DFT results

We ran PET-OMat-S (machine-learned potential) on ScNiRh2B2 (Cccm) and found that its average volume per atom is 12.1 Å3/atom.
When ScYO3 (R-3) is calculated with r2SCAN meta-GGA, the elastic stiffness constant C33 is 222.1 GPa, the elastic stiffness constant C44 is 76.15 GPa, the polycrystalline Poisson's ratio ν (Hill average) is 0.307, the polycrystalline longitudinal sound velocity is 7.554 km s⁻¹, the polycrystalline shear wave velocity is 3.984 km s⁻¹ and the θD from the mean sound velocity is 562.5 K.